Calculated properties

compound & space group & system & functional & remark & result \\
\hline
MoWO6 & P4mm & - & TPSS & doubtful: the gap is so narrow that the bands may be inverted & directionally averaged hole effective mass (harmonic mean) 1.640 mₑ \\
RuAl2 & Fddd & silver on the ruthenium site, 1 in 8 & PBEsol & - & energy of substitution 3.03 eV \\